Calculated properties

[DFT-r2SCAN] monoclinic LuS4Sb (space group #15) (remark: without LO-TO splitting): highest phonon wavenumber at q = 0 (without LO–TO splitting) = 362 cm⁻¹